Calculations on trigonal ordered Hg0.25Zn0.75Te (P3m1, no. 156) with PBE yield a formation enthalpy of -0.36 eV/atom. Calculations on tetragonal LaAgOS (lanthanum silver oxysulfide) (P4/nmm, no. 129) with PBE+D3(BJ) yield a formation enthalpy of -2.08 eV/atom. With SevenNet-l3i5 (machine-learned potential), we obtain for cubic InBSF4 (F-43m, no. 216) a formation enthalpy of -1.88 eV/atom. Calculations on monoclinic ordered In0.5Ga0.5Se (Cm, no. 8) with LDA (remark: doubtful: it includes the strain energy of another functional's geometry) yield a formation enthalpy of -0.49 eV/atom.